optB88-vdW run on Hf2ZrS4Te2 [P3m1] finished: density of states within about 0.2 eV of the Fermi level = 0.265 states/eV per atom
hybrid DFT (HSE06) run on LaPd2Al [Pmmn] (remark: doubtful) finished: density of states within about 0.2 eV of the Fermi level = 0.411 states/eV per atom
r²SCAN+SOC run on tetragonal Bi₃GaIn₂ [I-4m2, tetragonal] finished: density of states within about 0.2 eV of the Fermi level = 0.113 states/eV per atom
r²SCAN+D3(BJ) run on orthorhombic MoTa₂NbB₄ [Amm2, orthorhombic] finished: density of states within about 0.2 eV of the Fermi level = 0.289 states/eV per atom
rSCAN run on SnGe3C2 [P3m1], at 5 GPa finished: density of states within about 0.2 eV of the Fermi level = 0.127 states/eV per atom
DFT-PBEsol run on hexagonal CuPtLa₂Ge₂ [P-6m2, hexagonal] finished: density of states within about 0.2 eV of the Fermi level = 0.667 states/eV per atom, shear modulus (Hill average) = 36.57 GPa, Young's modulus (Hill average) = 96.97 GPa, elastic constant C11 = 165.4 GPa, elastic constant C12 = 94.41 GPa, elastic constant C13 = 63.82 GPa
OFR2 run on tetragonal GaPt₂CdBa [I-4m2, tetragonal] finished: density of states within about 0.2 eV of the Fermi level = 0.477 states/eV per atom
DFT (r2SCAN) run on cubic PdAu₄La [F-43m, cubic] finished: density of states within about 0.2 eV of the Fermi level = 0.551 states/eV per atom, Drude plasma energy (mean over directions) = 4.378 eV, resistivity times mean free path, ρλ (mean over directions) = 13.91 10⁻¹⁶ Ω m²